r2SCAN meta-GGA run on MgTiIrPt (space group #119), Co_Pt center, 1 in every 8 substituted (remark: doubtful: the average over energy may be far from the value at the Fermi level itself, and can even change the other way) finished: density of electronic states g(E) within roughly 0.4 eV on either side of the Fermi level = 0.306 states/eV per atom